Simulation summary

Calculations on the product complex of the gas-phase protolysis Ru(Me-amd)2(CO)2 + (CH3)2NNH2 → Ru(CH3N(CH3)NH)(Me-amd)(CO)2 + HMe-amd (singlet; HMe-amd: N,N'-dimethylacetamidine, Me-amd: N,N'-dimethylacetamidinate) with ωB97X-D3(BJ) yield a r(H–N) for the bond made in the reaction of 1.06 Å and a bond order (Mayer) of the H–N bond formed on going from reactants to products of 0.84.